Calculated properties

formula	space group	method	bulk modulus [GPa]
Sc3Au4Ge2	P-62m	DFT (r2SCAN)	122
EuAu2Al2	No. 129	DFT (r2SCAN)	89
Sr6Al7O16F	No. 122	DFT (r2SCAN)	106
LuOsB4	No. 55	DFT (r2SCAN)	252
Nb4NiGa	No. 124	DFT (r2SCAN)	186
CuSeO3	No. 14	DFT (r2SCAN)	46
InNb4O5F	P4/mmm	DFT (r2SCAN)	161